DFT results

DFT-r2SCAN gives Lu substituting for Y (site 1 of 3) in Y7Rh3 (P63mc) (1 in 28) a substitution energy of -0.11 eV.
DFT-r2SCAN predicts that Ge substituting for In (site 3 of 3) in In3GaAs4 (P-4m2) (1 in 12) (remark: doubtful) has a substitution energy of 1.25 eV.
DFT-PBEsol predicts that a Si-on-Ga substitution (Si_Ga) (4-fold site) in triclinic As1 Ga2 In4 N5 (P1) (1 in 4) has a substitution energy of -0.27 eV.
MACE-MPA-0 (machine-learned potential) gives Cd substituting for La in hexagonal La2O3 (P-3m1) (1 in 18) a substitution energy of 6.15 eV.
PBEsol+D3(BJ) predicts that a Cs-on-Ba substitution (Cs_Ba) in trigonal Ba2 Ca1 S3 (P-3m1) (1 in 8) (remark: doubtful: it includes the strain energy of another functional's geometry) has a substitution energy of 3.90 eV.
r²SCAN+rVV10 predicts that a Nb-on-Zr substitution (Nb_Zr) (4-fold site) in tetragonal Al1 Ni4 Zr5 (P4/m) (1 in 15) (remark: doubtful: it includes the strain energy of another functional's geometry) has a substitution energy of 0.65 eV.
DFT-PBEsol predicts that an I-on-Te substitution (I_Te) (site 2 of 2) in monoclinic S1 Te4 Zn5 (Cm) (1 in 12) has a substitution energy of 0.99 eV.
DFT-HSE06 predicts that a Zn-on-Sn substitution (Zn_Sn) in hexagonal Sn1 Ti2 (P63/mmc) (1 in 12) (remark: doubtful) has a substitution energy of 0.78 eV.
PET-OMat-S (machine-learned potential) gives an Au-on-Cu substitution (Au_Cu) (site 4 of 4) in monoclinic Al4 Cu4 Mo3 (Cm) (1 in 12) a substitution energy of -0.02 eV.
mBEEF predicts that Sn substituting for Nb in CsNbCl6 (R-3m) (1 in 4) has a substitution energy of 4.16 eV.
DFT-PBEsol gives an Al-on-Ni substitution (Al_Ni) in tetragonal Fe1 Ni2 Pt1 (P4/mmm) (1 in 16) a substitution energy of -1.18 eV.
MACE-MPA-0 (machine-learned potential) predicts that a Ti-on-Hf substitution (Ti_Hf) in orthorhombic Hf1 Nb2 P1 (Cmcm) (1 in 6) has a substitution energy of 0.27 eV.